{"formula": "P4/mmm TiAlN2(001) [rock salt (100)] on Immm LiC(101)", "xc": "r2SCAN+rVV10", "remark": "this method failed a lab check: work of separation", "W_sep [J m-2]": 0.80}
{"formula": "Na(110) on Mg-ended MgB2(0001) (aluminium diboride structure)", "xc": "r2SCAN+rVV10", "W_sep [J m-2]": 0.98, "metal–substrate work of adhesion W_a (not exceeding 2σ_metal) [J m-2]": 0.53, "Young–Dupré contact angle [degrees]": 0, "equilibrium interface separation d_eq [Å]": 2.98}
{"formula": "tetragonal ZnGeAs2(100) on a tetragonal InGaAs2(001) [zincblende (100)] substrate, lattice match 3", "xc": "r2SCAN+rVV10 with dielectric-dependent hybrid r2SCAN band edges", "remark": "not checked against measurements", "VBO (ZnGeAs2 relative to InGaAs2) [eV]": 0.09, "CBO (ZnGeAs2 relative to InGaAs2) [eV]": 0.47}
{"formula": "Mn replacing Al, Ga or In at the interface of In0.5Al0.5P grown on (001) In0.5Ga0.5P", "case": "1.55×10¹⁴ cm⁻²", "xc": "r2SCAN", "relative energy when substituting for Al in the first In0.5Al0.5P atomic layer (main interface site = 0) [eV]": 0.06, "E(In site, bulk In0.5Al0.5P) − E(main interface site) [eV]": 0.23, "E(Al site, bulk In0.5Al0.5P) − E(main interface site) [eV]": 0.10}
{"formula": "monoclinic Ag2SiS3(001) on a cubic InSb(100) substrate", "xc": "r2SCAN+rVV10 with HSE06 band edges", "VBO (Ag2SiS3 relative to InSb) [eV]": -1.67}
{"formula": "hexagonal YSi2(10-10) on tetragonal MoSi2(001)", "xc": "r2SCAN+rVV10", "W_sep [J m-2]": 2.25, "minimum distance across the interface d_min [Å]": 2.24, "ΔΦ (YSi2 relative to MoSi2) [eV]": -0.03}
{"formula": "hexagonal Sm(0001) on orthorhombic Ir3Si4(100)", "xc": "r2SCAN+rVV10", "W_sep [J m-2]": 3.65, "minimum distance across the interface d_min [Å]": 2.79, "ΔΦ (Sm relative to Ir3Si4) [eV]": -1.29}
{"formula": "Cu(111) on monoclinic tungsten trioxide-type WO3(010)", "xc": "r2SCAN+rVV10", "remark": "this method failed a lab check: a work of adhesion's change between two substrates", "W_sep [J m-2]": 0.78, "metal–substrate work of adhesion W_a (not exceeding 2σ_metal) [J m-2]": 0.78, "Young–Dupré contact angle [degrees]": 126}
{"formula": "Fm-3m YSb(100) on R-3m RbNdS2(10-14)", "xc": "r2SCAN+rVV10", "minimum distance across the interface d_min [Å]": 2.80, "interface dipole potential [eV]": 1.50}
{"formula": "Cr3Ga in contact with GaN(10-10)", "xc": "r2SCAN with HSE06 band edges", "remark": "this method failed its lab check", "Schottky barrier height for electrons [eV]": 0.63, "Schottky barrier height for holes [eV]": 2.52}
{"formula": "Zn in contact with ZnO(0001)", "xc": "r2SCAN with HSE06 band edges", "remark": "this method failed its lab check", "Schottky barrier height for electrons [eV]": -0.02, "Schottky barrier height for holes [eV]": 2.52}
{"formula": "Be in place of Ga or In at the interface of In0.5Ga0.5P on GaAs(001)", "case": "1.56×10¹⁴ per cm²", "xc": "HSE06", "E(Ga site, bulk GaAs) − E(main interface site) [eV]": 0.01, "total energy with the impurity replacing Ga in the fourth atomic layer of GaAs minus that with it at the main interface site [eV]": 0.00, "energy at the Ga site in the second atomic layer of GaAs relative to the main interface site [eV]": 0.00, "E(Ga site, bulk In0.5Ga0.5P) − E(main interface site) [eV]": 0.26}
{"formula": "ML phosphorene/Mo(111)", "xc": "r2SCAN+rVV10 with HSE06 band edges", "remark": "the sheet didn't stay whole; this method failed a lab check: a barrier's change between two contacts, against spectra", "Schottky barrier height for electrons [eV]": 0.802, "Schottky barrier height for holes [eV]": 0.715}
{"formula": "AlTi electrode on a-HfO2", "xc": "r2SCAN", "remark": "a learned potential made the glass", "work function of the separated electrode [eV]": 3.808, "rigid work of separation [J m-2]": 2.503}
{"formula": "Hf2Ga3 in contact with In2AsP(110)", "xc": "r2SCAN", "interface energy per unit area [J m-2]": 0.76}
{"formula": "PdIn in contact with α-Ga2O3(0001)", "xc": "r2SCAN", "interface energy per unit area [J m-2]": 0.99}